MgLa3Al2 (P4/mmm, no. 123), (110) surface, 7.9 Å thick film by WC → work function 2.66 eV
KNa2NiO2 (I4/mmm, no. 139) by hybrid DFT (HSE06) (remark: doubtful) → theoretical band gap 2.79 eV
MgPt2Ga (P63/mmc, no. 194), (10-10) surface, 11.0 Å thick film by HISS → work function 4.47 eV
MnAlB (P2/m, no. 10) by DFT (r2SCAN) → density of states within about 0.4 eV of the Fermi level 0.415 states/eV per atom
MgPbS2 (R-3m), (11-20) surface, 3.9 Å film by hybrid DFT (HSE06) → mean distance to the nearest neighbour 2.493 Å, distance between the film's outermost nuclei 2.044 Å, shortest distance between two atoms 2.436 Å
BaIrPdIn2 (Cmme, no. 67), Cd replacing In (Cd_In) (5-fold site), substitution level 1/12 by hybrid DFT (HSE06) → substitution energy 0.54 eV
MnVSb2O8 (Cmmm) by DFT (PBEsol) → formation energy -1.68 eV per atom
NbOBrI2 (C2, no. 5), neutral O vacancy (V_O), pure-element reservoirs, 30-atom supercell by HSE06+D3(BJ) (remark: doubtful: it includes the strain energy of another functional's geometry) → formation energy 4.62 eV
IrPtNi2Al4 (C2/m, no. 12) by PET-OMat-S (machine-learned potential) → volume 13.3 Å³ per atom
WMoSSe3, neutral Se vacancy (V_Se) (site 1 of 3) in a sheet, 36-atom supercell by r2SCAN+D3(BJ)-ATM → theoretical widest gap near the Fermi level 1.118 eV, theoretical gap between filled and empty levels 1.118 eV
NpSb (Fm-3m), (001) surface, 12.2 Å film by PBEsol+SOC → surface energy 0.83 J/m²
Sc5Co2 (C2/c), (001) surface, 12.6 Å film by DFT (PBEsol) → surface energy 1.52 J/m²
Cs2BaI4 (C2/m, no. 12) by DFT (r2SCAN) → hole mass (harmonic mean over directions) 1.011 m_e
FeIr2Pd (R-3m, no. 166), (11-20) surface, 4.0 Å thick film by vdW-DF → magnetic moment 0.69 μB per atom
NaAcPb2S4 (I4/mmm, no. 139), (100) surface, 8.9 Å thick film by HSEsol (remark: doubtful: it includes the strain energy of another functional's geometry) → surface energy 0.39 J/m²
In3AlP2As2 (C2), neutral P-on-In antisite (site 2 of 2), 32-atom cell by DFT (r2SCAN) → mean outward shift of the defect site's first shell of neighbours -0.107 Å, largest shift of a host atom 0.151 Å
V2CS (R-3m), (11-20) surface, 7.6 Å film by DFT (LDA) → work function 4.32 eV
CmPt2 (Fd-3m), neutral Pt-on-Cm antisite, 24-atom cell by DFT (LDA) → density of states within about 0.4 eV of the Fermi level 0.586 states/eV per atom, spin polarisation near the Fermi level -3.10 %, net spin moment of the cell 48.08 μB, largest spin moment on one atom 6.640 μB
strontium gallium sulfide (SrGa2S4) (Cccm, no. 66), As replacing S (As_S) (site 1 of 2), substitution level 1/32 by DFT (PBEsol) → theoretical widest gap near the Fermi level 1.746 eV, theoretical gap between filled and empty levels 0.377 eV; vs observed: undoped SrGa2S4 (orthorhombic, Fddd): band gap 4.4 eV
Cu2SnTe3 (Imm2, no. 44), (100) surface, 4.3 Å thick film by DFT (r2SCAN) → mean distance to the nearest neighbour 2.550 Å, distance between the film's outermost nuclei 2.725 Å, shortest distance between two atoms 2.510 Å
Sc5Ru (P-1, no. 2) by DFT (r2SCAN) → volume 22.2 Å³ per atom
GeSb3Se6 (P1, no. 1) by rVV10 → lattice constant a 6.963 Å, lattice constant b 6.964 Å, lattice constant c 8.374 Å
TiRh6Al5 (Cmmm, no. 65), (010) surface, 19.0 Å thick film by hybrid DFT (HSE06) → density of states within about 0.2 eV of the Fermi level 0.316 states/eV per atom
Pt2Ni (I4/mmm, no. 139), (100) surface, 5.4 Å thick film by DFT (r2SCAN) → magnetic moment 0.54 μB per atom
HfCrAl4 (Pmma, no. 51) by DFT (PBEsol) → lowest optical phonon at the zone centre (negative if imaginary) 60.55 cm⁻¹
Sc5Hf3N8 (R-3m), P substituting for N (next to 3 Hf and 3 Sc), 1 in 16 by TM → density of states within about 0.4 eV of the Fermi level 0.198 states/eV per atom
Y5NiPb3 (P63/mcm, no. 193), neutral Pb-on-Y antisite (Pb_Y) (8-fold site), pure-element reservoirs, 36-atom supercell by DFT (PBEsol) → formation energy 1.16 eV
PdAuIn2 (Fm-3m), (110) surface, 7.0 Å film by DFT (r2SCAN) → mean distance to the nearest neighbour 2.858 Å, distance between the film's outermost nuclei 5.049 Å, shortest distance between two atoms 2.786 Å
Ca2Ir2GaAl (C2/c, no. 15), (001) surface, 6.2 Å thick film by SG4 → density of states within about 0.2 eV of the Fermi level 0.516 states/eV per atom
TiVC (I-4m2, no. 119), neutral C vacancy (Vac_C) (next to 4 Ti and 2 V), pure-element reservoirs, 30-atom supercell by DFT (r2SCAN) → formation energy 2.56 eV
NbW (P4/nmm, no. 129), neutral Nb-on-W antisite (Nb_W), W-rich limit, 32-atom supercell by MACE-MPA-0 (machine-learned potential) → formation energy 0.11 eV
FrCdP (P4/nmm), (100) surface, 20.2 Å film by hybrid DFT (HSE06) → mean distance to the nearest neighbour 2.983 Å, distance between the film's outermost nuclei 18.78 Å, shortest distance between two atoms 2.526 Å